First-principles data

According to RPBE//rev-vdW-DF2, SiH4 adsorbed on Si-terminated IrSi(011) (axes b < a < c) precovered with 4.4 PF3 per nm² (cell cross-section 1.57 nm^2) (remark: the same calculation in rev-vdW-DF2 missed its lab check on clean surfaces; an adsorbed state may be short-lived) has a change in E_ads with respect to the pristine surface (positive = less strongly bound) of 0.00 eV.

According to DFT-r2SCAN, Mg_Ga with added H near the a-SiO2/a-InGaZnO4 interface (a-InGaZnO4 side of interface 1, d = 2.7 Å) (remark: one site in one model; not checked against measurements) has a hydrogen binding energy with respect to interstitial H 6.0 Å into amorphous InGaZnO4 (positive = bound), Fermi level at the valence-band maximum of amorphous InGaZnO4 of -0.08 eV, a hydrogen binding energy with respect to interstitial H 6.0 Å into amorphous InGaZnO4 (positive = bound), Fermi level in the middle of the amorphous InGaZnO4 band gap of 0.51 eV and an E_bind (> 0 if bound) relative to interstitial H 6.0 Å into amorphous InGaZnO4, EF at CBM (a-InGaZnO4) of 0.51 eV.

According to DFT-HSE06, Nb on Si's site in zinc-blende GeSi (F-43m) (remark: unreliable, as a larger cell changes the relaxation energy greatly) has a reorganization energy for electron capture by the q = 0 defect of 0.09 eV and a mean energy of the phonons coupled to electron capture by a center of charge 0 of 34 meV.

According to rev-vdW-DF2, the CH2CNH adsorbate on the Al/Ru-terminated RuAl(110) facet (remark: this method missed its lab check on binding energies) has a ΔG_ads (harmonic approximation, 200 °C, 10 Pa) of -1.19 eV, a ΔG_ads (harmonic approximation, 300 °C, 10 Pa) of -0.91 eV and a ΔG_ads (harmonic approximation, 400 °C, 10 Pa) of -0.62 eV.

At the RPBE on r2SCAN geometries level, the point defect In(Ti) in Ru1 Ti1 (Pm-3m, No. 221) (remark: not checked against measurements) shows a solution energy of In relative to bulk In and bulk Ti of 1.38 eV.

At the ωB97M-V//ωB97X-D3(BJ) level, elimination of neutral CO from gaseous Cr(CO)5(NH3)⁻ (a loosely bound anionic complex) to form Cr(CO)4(NH3)⁻ (remark: not checked against measurements) shows a 0 K dissociation energy of 1.40 eV.

According to r2SCAN+rVV10, the MgO(100)-supported Fe_5 cluster (bare support) (lowest-energy isomer identified, without surface reaction) (remark: this method missed its lab check) has an Eb/n relative to isolated adatoms (positive = attractive) of 1.11 eV, a formation energy per atom with respect to bulk metal of 2.07 eV, an Eb/n relative to isolated gas-phase atoms (positive = bound) of 2.82 eV and an E_3 + E_2 − EN (adsorbed clusters, N the total number of atoms) of 3.43 eV.

According to optB88-vdW//rev-vdW-DF2, SiHCl2 on silicon-terminated tetragonal WSi2(112) with a pre-existing N(CH3)2 coverage of 4.0 per nm² (cell cross-section 1.24 nm^2) (remark: the same calculation in rev-vdW-DF2 missed its lab check on clean surfaces) has a formation energy relative to HCl(g), SiH4(g) and H2(g) of -2.19 eV.

At the DFT-HSE06 level, Zr(Al)–Zr(Al) in sapphire (Al2O3) (minimum-energy configuration at every charge state) (remark: the supercell may bias an open shell's anisotropy; not checked against measurements) shows a strain derivative of the defect formation energy, dE_f/dε, for biaxial tension in the (001) plane, q = +1, EF at the VBM of -577 meV/% and a strain coefficient of the formation energy for uniaxial stress along [100], tension positive, charge state q = +1, EF = VBM of -202 meV/%.

According to RPBE//rev-vdW-DF2, the reaction Pt(PF3)2* → Pt(PF3)* + PF3* on Si-terminated PtSi(011) (axes b < a < c) precovered with 10.1 Si per nm² (1.58 nm² cell) (remark: it binds differently on the clean surface) has a change in transition-state energy from the clean surface, with both energies relative to the gas of -0.72 eV.

According to PBEsol ΔSCF on r2SCAN+rVV10 geometries, an O atom (in O3Ru; bonded to Ru, and to P of the surface) of reacted RuO4 (split into O3Ru (on In and P) and O (on In and P)) on bare (110) face of InP (adsorption density 0.68 nm⁻²) (remark: not checked against measurements; other products may be lower) has an O 1s BE shift (reference: O attached to Ru in RuO4 vapor) of -3.20 eV.

At the collision-limit rate theory on r2SCAN-D4//ωB97X-D3(BJ) level, the gas-phase protolysis ScCp2Cl + CH3CH2OH → Sc(CH3CH2O)Cp2 + HCl (remark: the same calculation in ωB97M-V missed its lab check on rates; no saddle was found, and the real rate may be far lower) shows an upper limit to log₁₀ k at 100 °C (high-pressure limit, k in cm³ molecule⁻¹ s⁻¹) of -17.8, an upper limit to log₁₀ k at 200 °C (high-pressure limit, k in cm³ molecule⁻¹ s⁻¹) of -16.4, an upper limit to log₁₀ k at 300 °C (high-pressure limit, k in cm³ molecule⁻¹ s⁻¹) of -15.5 and an upper limit to log₁₀ k at 400 °C (high-pressure limit, k in cm³ molecule⁻¹ s⁻¹) of -14.8.